Computed values

Compound	Space group	Case	Functional	Remark	Result
bare (001)-oriented monoclinic HfO2 surface	-	ordered monolayer of the carboxylic acid C19H38O2 (R-COOH → RCOO* + H*, R = octadecyl, H* on a surface anion), surface density 2.53 molecules per nm², 2 in each cell	rev-vdW-DF2	includes a rearrangement of the surface	number of gauche defects in the chains 0 per cell; avg. no. of bonds to substrate 2.5 per molecule; mean O_ads–Hf_surf bond length 2.25 Å
antipolar orthorhombic Pbca ZrO2 with a manganese cation fraction of 6.25% and a compensating oxygen-vacancy concentration of 3.12% of O sites	-	fully relaxed Zr30Mn2O62 supercell, one special quasi-random structure	r2SCAN+rVV10	-	volume per cation 33.70 Å3; net spin moment per supercell from a spin-parallel start 10 μ_B
initially bare wurtzite ZnO(10-10) in which 0.7 O per nm² have been substituted by S	-	cell area 1.34 nm²	RPBE//r2SCAN+rVV10	-	surface-modification-induced change in vacuum level relative to the electrostatic potential at the slab center 0.12 eV
Mo thermal ALD process MoBr4/O2/CH3OH on Mo(110)	-	doses: 10 Pa for 2 s then 100 Pa for 10 s then 100 Pa for 10 s, with 5 s purges	a mean-field microkinetic model on RPBE//rev-vdW-DF2 (worse than guessing on published processes)	this model missed its lab check; saturation is unsure, as dense layers rebuild the surface; etching; that may be false, as this functional puts deposition too far uphill; etching may be this functional's error	net number of Mo atoms deposited per unit area per cycle at 400 °C -0.55 atoms/nm²
InGaZnO4 in the amorphous state	-	In atom (bonded to 5 O and 1 H; to 5 O without the defect; 2.08 Å from the defect) at interstitial H (charge -1; as H on metal; nearest metals Zn at 1.8 Å, Ga at 1.8 Å, In at 2.1 Å, In at 2.7 Å and Zn at 3.1 Å)	LAK on r2SCAN geometries	such values missed their lab check, which had only other elements; a learned potential made the glass; usually not the lowest form at this charge	¹¹⁵In nuclear quadrupole coupling constant (C_Q) 268 MHz
interstitial H near the interface of h-BN on monolayer MoS2	-	3.6 Å into the h-BN from interface 2, bonded to 1 N at charge +1, bonded to 2 B at charge -1	TASK	one site in one model; shallow levels aren't counted; includes a wider rearrangement of the stack	energetically favored charge state across the whole bandgap of monolayer (ML) MoS2 1 e
zinc-blende SiC	-	H(C), defect charge +1, off-center H resembling an interstitial next to a vacancy, scattering by free carriers excluded, 1e20 defects per cm³	r2SCAN + T-matrix and Boltzmann transport	this method missed its lab check on dopants that give free carriers; the defect's scattering is probably a little low; may not be converged in the phonon mesh	lattice thermal conductivity (LTC) at T = 200 K 246 W/(m·K); lattice thermal conductivity (LTC) at T = 400 K 152 W/(m·K); lattice thermal conductivity (LTC) at T = 600 K 112 W/(m·K)
a-InGaZnO (In:Ga:Zn = 2:2:1)	-	O atom (bonded to 3 Ga; 3.83 Å from the defect) at interstitial H (charge -1; as a hydroxyl; nearest metals Zn at 2.3 Å, Ga at 2.4 Å, Ga at 2.4 Å, In at 2.8 Å and In at 2.9 Å)	LAK on r2SCAN geometries	such values missed their lab check; a learned potential made the glass; it may ionize in a larger cell; metals trap two of the electrons, and in HSE06 such forms are almost never as stable as charge +1	¹⁷O QCC (C_Q) 4.29 MHz
a-Si3N4 with an areal density of 4.3 per nm² for NH2 and 4.3 per nm² for NH	-	tris(dimethylamino)(methyl)silane adsorbed, supercell area of 1.16 nm²	transition-state theory on rev-vdW-DF2//r2SCAN+rVV10	not checked against measurements; one patch of a glass that a learned potential made; the slab has a lower form	Arrhenius activation energy of molecular desorption at 250 °C 0.58 eV; lg(k_des/s⁻¹), molecular desorption, T = 150 °C 11.4; lg(k_des/s⁻¹), molecular desorption, T = 250 °C 12.8
CH2CHCH2(ads) → CH2CCH2(ads) + H(ads) on the Cu(111) surface	-	-	rev-vdW-DF2	not checked against measurements	surface reaction energy ΔE, each adsorbate in its own cell 0.94 eV
reaction Al(CH3CH(CH2)CH3)2(CH3CH(CH3)O)* → Al(CH3CH(CH2)CH3)2* + CH3CH(CH3)O* on Al-terminated γ-TiAl(110)	-	-	optB88-vdW//rev-vdW-DF2	the same calculation in rev-vdW-DF2 missed its lab check	transition-state energy relative to the adsorbed reactant 0.82 eV; transition-state level on the energy profile, with the gas-phase reactant as zero -1.34 eV
amorphous In-Ga-Zn oxide (In:Ga:Zn = 3:1:2)	-	O atom (bonded to 1 In, 1 Ga and 1 Zn; 3.83 Å from the defect) at an O vacancy holding one H (charge -1; as H on metal; the missing O was bonded to 3 In and 1 Zn; nearest metals Zn at 1.7 Å, In at 2.1 Å, In at 2.4 Å, In at 2.5 Å and In at 3.5 Å)	DFT (r2SCAN)	not checked against measurements; a learned potential made the glass; it may ionize in a larger cell; metals trap two of the electrons, and in HSE06 such forms are almost never as stable as charge +1; without the cell's charged background, about 0.2 eV higher per unit of positive charge; with the core hole its sign may differ	initial-state oxygen 1s core-electron binding energy minus its mean value in the film without defects 0.13 eV; O 1s BE shift (initial state only, same atom, defective minus pristine) 0.36 eV
Ca-doped SrTiO3 perovskite (4 Ca replacing Sr per 8 f.u.)	-	single SQS, (001) film under +1% biaxial strain, space group Pm, pseudocubic axes a ≤ b	r2SCAN+rVV10	this method missed its lab check; the perovskite cell's tilts and polarity may come from its cation order; for one orientation of the dopants; the cell is polar, so this may be a frozen ferroelectric's response; r2SCAN+rVV10 missed a lab check of how strain shifts anatase's soft mode; omits the quantum motion that keeps real SrTiO3 non-polar	frequency of the soft mode polarized along a 184 1/cm; soft-mode frequency (E ∥ b) 58 1/cm; soft-mode frequency ωs in the c direction 101 1/cm; relative contribution of the soft mode to the lattice dielectric constant along a 0.13; fraction of the b-axis ionic permittivity due to the soft mode 0.70; soft-mode dielectric strength normalised to the sum over all polar phonons (E ∥ c) 0.21
cyclo[C(CH(CH3)2)CHCHC(CH3)(O)CHCH]* → cyclo[C(CH(CH3)2)CHCC(CH3)(O)CHCH]* + H* on Ru(10-15)	-	-	optB88-vdW//rev-vdW-DF2	not checked against measurements	surface reaction energy ΔE, each adsorbate in its own cell -0.02 eV
gas-phase dissociative ionization e⁻ + FeCpMe(CO) → FeCpMe + CO⁺ + 2 e⁻	-	-	B2GP-PLYP-D3(BJ)//ωB97X-D3(BJ)	not checked against measurements; a structure keeps a stray imaginary mode	thermodynamic threshold energy at 0 K 14.92 eV
the aqueous equilibrium [Hf(OH)2(H2O)6]²⁺ + C4H6O6 ⇌ [Hf(C4H4O6)(H2O)6]²⁺ + 2 H2O	-	ligand, in any protonation state: L-tartrate	PBE0-D3(BJ)/SMD//B3LYP-D4 with 12 explicit outer waters	not checked against measurements, and ωB97M-V/SMD's mean absolute error on binding constants is 1.8 log units	base-10 logarithm of the equilibrium constant at 25 °C 9.5
aqueous-phase [PbF(H2O)3]+	-	distorted seesaw, singlet	ωB97M-V/SMD//B3LYP-D4 with no outer waters	-	Wiberg index for the lead–fluorine bond 0.46; smallest Pb–O(water) Wiberg bond index (WBI) 0.20; highest Wiberg bond index (WBI) between Pb and a coordinated water molecule 0.25
Si substituting for Al at the coincidence interface of Al3Sc(111) with N-terminated TiN(111)	-	solute on the most open Al site, one per 0.87 nm², 1:4 cell match, 0° rotation, TiN strain -3.4% and -3.4%	DFT (r2SCAN)	not checked against measurements; an idealized interface, with no sites tried inside the TiN	solute binding energy relative to a substitutional site in bulk Al3Sc, negative if bound -0.18 eV
Hf0.5Zr0.5O2 in the centrosymmetric orthorhombic Pbcn structure with gallium substituting for 3.12% of the cations and fluorine for 1.56% of the anions	-	fully relaxed Zr16Hf15GaO63F supercell, one special quasi-random structure	r2SCAN+rVV10	-	ECN of Ga 5.7; average bond length lav of Ga 1.991 Å; ECN of Hf 5.8; average bond length lav of Hf 2.080 Å; ECN of Zr 5.8; average bond length lav of Zr 2.094 Å
the aqueous cleavage of the Al-O bond of Al(OH)F(H2O)-OAl(OH)2(H2O) (a cluster model of Al2O3) by acid hydrolysis with H3O⁺	-	3 further explicit waters, etchant at 1 mol/L, hydrolysis	PBE0-D3(BJ)/SMD//B3LYP-D4	this method missed its lab check; includes the metal's uptake of water; the metal may hold too few waters; forms with a further bridge, which can be much lower, were left out	ΔG of the reactant complex vs. separated reactants (25 °C) -52.3 kJ/mol; relative Gibbs free energy of the Al–O cleavage TS at 25 °C (separated reactants = 0) 4.0 kJ/mol; ΔG of the product complex vs. separated reactants (25 °C) -14.9 kJ/mol
amorphous SiO2 surface with OH at an areal density of 4.1 nm⁻²	-	C atom (in C8H11O2Si; bonded to 3 H and O; one of 2 alike) of the adsorbed product of the step O-H* + SiPh(OMe)3 → O-SiPh(OMe)2* + MeOH, coverage 0.69 × 10¹⁴ cm⁻²	r2SCAN+rVV10	one small patch, and a learned potential made the glass; the surface is metastable, as it has a lower form; the product may have lower forms	length of the C–H bond 1.09 Å; length of the C–O bond 1.43 Å; perpendicular height above the outermost heavy atom of the adsorbate-free substrate 2.6 Å
InP(001) 2×2 surface under H coverage	-	reaction Al(CH3)3(g) + H* → Al(CH3)2* + CH4(g) (exchange with a surface group; the molecule's C atom bonds to the surface group's H atom, and the rest of the molecule stays on the surface) at a surface P atom, every dimer bearing a single H, lateral cell area of 1.39 nm²	r2SCAN+rVV10	not checked against measurements	E_ads before reaction (negative = bound) -1.11 eV; energy of reaction between isolated reactants and isolated products -0.98 eV; E_rxn with the gaseous product still adsorbed, relative to the separated reactants -1.19 eV; E_des (product) 0.21 eV
alpha-Al2O3	R-3c	As on Al's site, neutral, averaged over directions	HSE06 (partly with r2SCAN force constants) + T-matrix and Boltzmann transport	the same calculation in r2SCAN missed its lab check	lattice contribution to the thermal conductivity at room temperature with 1 × 10¹⁷ defects per cm³ 37.3 W/(m·K); κL at room temperature with 1 × 10¹⁸ defects/cm³ 37.1 W/(m·K); kL (300 K, defect conc. 1e19 cm⁻³) 35.7 W/(m·K); lattice thermal conductivity κL (300 K, 1e20 defects/cm³) 28.0 W/(m·K); lattice thermal conductivity at room temperature for a defect concentration of 1 × 10²¹ cm⁻³ 14.6 W/(m·K)
ZrO2:Gd (18.8 cat%) in the monoclinic P21/c phase with compensating V_O on 4.69% of sites	-	fully relaxed Zr26Gd6O61 supercell, one special quasi-random structure	r2SCAN+rVV10	not checked against measurements	arithmetic mean of the Voigt and Reuss bulk moduli 174 GPa; Hill average of the shear modulus, μH 79 GPa
clean W(110)	-	reaction MoCl5 → MoCl4* + Cl* at a full inhibitor layer of HCOOH (bound by HCOOH → CHO2* + ½ H2; 7.4 per nm²), surface cell area 1.48 nm², p = 10 Pa	transition-state theory on rev-vdW-DF2//r2SCAN+rVV10	not checked against measurements; from a constrained structure, not a true saddle; the inhibitors move aside, over an unknown barrier; the product can fall back, so it assumes a further step that takes 1 s; the top may be a constrained point on the way into the layer; with estimated vibrations	log₁₀ of the net reaction rate per surface site (s⁻¹) at 250 °C, side reactions ignored -5.9; log₁₀ of the net reaction rate per surface site (s⁻¹) at 400 °C, side reactions ignored -6.6; log₁₀ of the net reaction rate per surface site (s⁻¹) at 550 °C, side reactions ignored -7.9
In2O3 in the amorphous state	-	O atom (bonded to 4 In; 2.67 Å from the defect) at interstitial H (charge -1; as H on metal; nearest metals In at 1.9 Å, In at 1.9 Å, In at 2.7 Å, In at 2.7 Å and In at 3.4 Å)	DFT (r2SCAN)	not checked against measurements; a learned potential made the glass; usually not the lowest form at this charge; includes a lasting rearrangement of the glass; without the cell's charged background, about 0.2 eV higher per unit of positive charge; with the core hole its sign may differ	initial-state oxygen 1s core-electron binding energy minus its mean value in the film without defects -0.06 eV; O 1s BE shift (initial state only, same atom, defective minus pristine) 0.18 eV
formation of [YCl2(H2O)6]⁺ from [YCl(H2O)7]²⁺ and Cl⁻ in water with loss of H2O	-	-	r2SCAN-D4/SMD//B3LYP-D4 with 12 explicit outer waters	the same calculation in ωB97M-V/SMD missed its lab check; the method's mean absolute error on like measurements is 1.9 log units; a species may have a lower form	log10 K_assoc at T = 25 °C -4.1
SiO2 on Si(001)	-	Si dangling bond (backed by three Si, a model of the Pb1 centre) with added F near the interface, 0.7 Å into the Si from interface 2	hybrid DFT (HSE06)	one site in one model; shallow levels aren't counted; a lower structure may be missing	stable charge state throughout the Si band gap 0.00 e
cubic Mo3Al	Pm-3n, no. 223	stoichiometric composition	r2SCAN + transition-state theory with r2SCAN vibrations	this method missed its lab check on diffusion in compounds; a lower path may exist	Arrhenius activation energy of the Al net-transport diffusion coefficient (not the tracer one) at 300 °C 7.21 eV; log10 D_Al (cm²/s) at 100 °C, net transport, not tracer -94.6; log10 D_Al (cm²/s) at 300 °C, net transport, not tracer -60.7; log10 D_Al (cm²/s) at 400 °C, net transport, not tracer -51.3; D0 of Al for net transport (not tracer diffusion) 500 cm²/s; activation volume ΔV* of the net-transport diffusion coefficient of Al (not the tracer coefficient) 0.93 atomic volumes
H-saturated Si(100)-2×1 (two H per dimer, one on each Si)	-	reaction Si-H* + SiH4 → Si-SiH3* + H2 (ligand exchange on a hydrogen-ended surface), simulation cell of area 1.18 nm²	r2SCAN+rVV10	its k-points omit Γ, so the gap may be too wide	calculated band gap of the thin slab before the reaction step (surface states included) 1.69 eV; calculated thin-slab Eg at the TS including surface states 1.70 eV; calculated E_gap (thin slab, incl. surface states, after reaction, any gas product removed) 1.70 eV
Ge–O bond cleavage in Ge(OH)3-OSiH3 (a cluster model of SiGe oxide) by aqueous H2PO4⁻	-	3 extra explicit H2O, [etchant] = 1 M, associative alternative to the lowest pathway found	r2SCAN-D4/SMD//B3LYP-D4	this method missed its lab check	Gibbs energy of activation at 25 °C taken as the largest increase from the reactants or any preceding minimum 31.9 kJ/mol
reaction BiF2(g) + e⁻ → BiF⁻(g) + F(g)	-	-	B2GP-PLYP-D3(BJ)//ωB97X-D3(BJ)	not checked against measurements	thermodynamic threshold energy at 0 K 2.42 eV